Nb4VMn5 (110) [P4/mmm], thickness t = 8.5 Å
functional: vdW-DF2
remark: doubtful
work function: 4.8 eV

BaSrIn, (110)-oriented film, ca. 14 Å thick, outermost barium exchanged for lanthanum
functional: TASK
work function: 2.6 eV

Y2ZrCo2 (100) [Immm], thickness t = 5.6 Å
functional: HSE06
work function: 3.3 eV

PtGaS (001) [P2_1], thickness t = 8.4 Å
functional: HSE06
work function: 5.1 eV

Mo2CoNi2Si4 (11-20) [P-3m1], thickness t = 7.5 Å
functional: optPBE-vdW
work function: 4.6 eV

ScZrRuCo [P4mm], (110) surface, 9.0 Å film
functional: HSE06
remark: doubtful
work function: 4.2 eV

HfV3C4 (11-20) [R-3m], thickness t = 7.5 Å
functional: BLYP
work function: 3.3 eV

La2Y3 [R-3m], (11-20) surface, 7.2 Å film
functional: HSE06
work function: 2.9 eV

HfZr2TiN4 [P4mm], (110) surface, 6.7 Å film
functional: PBEsol
work function: 2.4 eV

SrCaAg [I4mm], (100) surface, 9.5 Å film
functional: r2SCAN
work function: 3.0 eV

Ag3Al (11-20) [P-6m2], thickness t = 4.3 Å
functional: HSE06
work function: 4.4 eV

WInO4 [P21/c], (010) surface, 7.2 Å film
functional: HSE06
work function: 5.3 eV

Hf2NiSi2 [C2/m], (010) surface, 7.7 Å film
functional: vdW-DF3-opt2
work function: 4.5 eV

Y2PtGa2, (010)-oriented film, ~8 Å thick, indexed on the ordered crystal's axes, outermost Ga replaced by Ge
functional: PBEsol
work function: 3.8 eV

Nb5IrRh4 [P4/mmm], (110) surface, 6.0 Å film
functional: PBEsol
work function: 4.5 eV

Sc4PtNi2Au (11-20) [R-3m], thickness t = 11.4 Å
functional: MVS
work function: 3.6 eV

Pt2Pd3Zn2 (100) [C2/m], thickness t = 4.4 Å
functional: mBEEF
work function: 4.8 eV

WRh8, (110) film, about 11 Å thick ({100} on the underlying cubic axes)
functional: PBEsol
work function: 5.0 eV

TaGeSb, (100)-oriented film, ≈7-Å-thick layer, indices in the ordered crystal's lattice basis
functional: PBEsol
work function: 4.5 eV

Y5NiAu4 (110) [P4/mmm], thickness t = 9.9 Å
functional: r2SCAN
work function: 3.3 eV

PtZn3, (100)-oriented film, ca. 8 Å thick, outermost platinum exchanged for palladium
functional: rev-vdW-DF2
remark: doubtful
work function: 4.7 eV

HfPd4Zn5 (110) [P4/mmm], thickness t = 8.7 Å
functional: HSE12
work function: 4.5 eV

Au4CuGa (100) [Cmmm], thickness t = 8.3 Å
functional: vdW-DF3-opt2
remark: doubtful
work function: 5.1 eV

NbTe2 (niobium(IV) telluride) [P6_3/mmc], two-dimensional structure, 2-layer slab
functional: r2SCAN+D3(BJ)
remark: doubtful
work function: 5.3 eV